Simulation summary

## ZrTiCl6 (Fm-3m)
SOGGA results
remark: not the ground state
calculated energy gap: 0.00 eV

## WPtCu (P4/nmm), -1% biaxial strain in the (110) plane
DFT-HSE06 results
calculated energy gap: 0.00 eV